compound	system	theory	remark	result
bare bixbyite In2O3(111)	ligand transfer O* + NbCl5 → O-NbCl4* + Cl*, which hands Cl to a top In atom (originally bonded to 5 O), 1.78 nm² cell	rev-vdW-DF2//r2SCAN+rVV10	not checked against measurements; a higher saddle may lie on the way; other bonds change too	barrier height for the reverse reaction 1.77 eV
amorphous InGaZnO4 of low density (5.53 g/cm³)	24 In atoms, defect-free, quenched sample 2	LAK on r2SCAN geometries	such values missed their lab check, which had only other elements; a learned potential made the glass	average absolute nuclear quadrupole coupling constant C_Q of ¹¹⁵In across all sites 198 MHz; mean absolute value of C_Q (e²qQ/h) for ¹¹⁵In in the 12 InO5 polyhedra 233 MHz; mean absolute value of C_Q (e²qQ/h) for ¹¹⁵In in the 12 InO6 polyhedra 162 MHz
the gas-phase reaction Mo(NtBu)2(NEt2)2 → Mo(NtBu)2(NEt2) + NEt2	-	r2SCAN-D4//PBE0-D3(BJ)	not checked against measurements	bond dissociation enthalpy, ΔH_298 298.2 kJ mol⁻¹
amorphous SiO<sub>2</sub> surface at a coverage of 4.1 OH per nm²	Mg atom (bonded to 4 O of the surface) of the adsorbed product of the step O-H* + O-Mg(C5H5)* → (O)2Mg* + CpH (earlier: MgCp2 binds at O-H and loses Cp as CpH), coverage 0.69 per nm²	PBEsol ΔSCF on r2SCAN+rVV10 geometries	its lab check passed, but had no case like this; one small patch, and a learned potential made the glass; the surface is metastable, as it has a lower form; its calibration, in a metal, may not carry over; the product may have lower forms	Mg 2p3/2 XPS binding energy referred to the vacuum level of the surface before adsorption and calibrated to a single measured peak 57.69 eV
amorphous In-Ga-Zn-O (In:Ga:Zn = 3:1:1)	O atom (bonded to 2 In and 2 Zn; 2.27 Å from the defect) at interstitial H (charge +1; as a hydroxyl; nearest metals In at 2.4 Å, In at 2.5 Å, In at 2.6 Å, Ga at 3.1 Å and In at 3.1 Å)	LAK on r2SCAN geometries	such values missed their lab check; a learned potential made the glass	oxygen-17 quadrupolar coupling C_Q -3.03 MHz
ionizing collision of an electron with a free BF(OH) molecule producing B(OH) + F⁺ + 2e	-	ωB97M-V//ωB97X-D3(BJ)	not checked against measurements	thermochemical threshold at 0 K 22.38 eV
β-Si3N4(0001) with 6.0 NH2 and 6.0 NH per nm²	Hf atom (in C7H14HfN3; bonded to 3 N and 5 C, and to N of the surface) of the adsorbed product of the step N-Hf(C5H5)(NMe2)2* + N2H4 → N-Hf(C5H5)(NMe2)(NHNH2)* + HNMe2 (earlier: HfCp(NMe2)3 binds at N-H and loses NMe2 as HNMe2), coverage 0.67 per nm²	r2SCAN+rVV10	the product may have lower forms	shortest Hf–N bond length 2.07 Å; maximum Hf–N bond length 2.27 Å; shortest Hf–C bond length 2.49 Å; maximum Hf–C bond length 2.57 Å; adsorbate–surface Hf–N bond length 2.08 Å; Δz above the uppermost heavy atom of the adsorbate-free surface 2.1 Å
WSSe-on-WSe<sub>2</sub> heterobilayer in AbA CaC registry (Se-W-S with Se at the interface)	sites lettered from the bottom, anions in capitals, strained to a common lattice	HSE06 on r2SCAN+rVV10 geometries	not checked against measurements	VBM at Γ relative to the vacuum level above -6.038 eV; layer-projected weight of the valence band maximum (VBM) on layer 1 from the bottom 22 %; layer-projected weight of the valence band maximum (VBM) on layer 2 from the bottom 78 %; conduction band minimum at K relative to the top vacuum level -4.185 eV; projected weight of the lowest-energy conduction band state on layer 1 from the bottom 0.00 %; projected weight of the lowest-energy conduction band state on layer 2 from the bottom 100 %